## La2PtAs2 in P63/mmc, No. 194, biaxial ε∥ = -3%, (0001) plane
r2SCAN results
electronic density of states near the Fermi level (within about 0.2 eV): 0.293 states/eV per atom
strain energy: 27.37 meV atom⁻¹
half-trace of the in-plane stress tensor (compression negative): -5.482 GPa

## Sr2SiH8 in C2/m, No. 12
MS2 results
remark: doubtful: it includes the strain energy of another functional's geometry
heat of formation: -0.33 eV per atom

## YFe2Ge2 in I4/mmm, No. 139, biaxial ε∥ = +1.5%, (001) plane
PBEsol results
remark: doubtful
net magnetic moment μ: 0.07 μ_B/atom

## Sn2HfSiO6 in R3
LDA results
remark: doubtful: it includes the strain energy of another functional's geometry
heat of formation: -2.57 eV per atom

## Rh3Al4 in R-3m, No. 166
SevenNet-l3i5 (machine-learned potential) results
volume per atom: 15.0 Å³/atom

## CaRuO4 in I41/a
r2SCAN results
remark: not the ground state
lattice constant a: 5.202 Å
c-axis lattice parameter: 11.48 Å
ρ_calc: 4.386 g cm⁻³
mean NN distance: 1.892 Å

## Ru2PtGa3 in P4/mmm, No. 123
LDA results
volume per atom: 13.5 Å³/atom

## Cd4MgIn3 in R-3m, No. 166
PBEsol results
volume per atom: 23.2 Å³/atom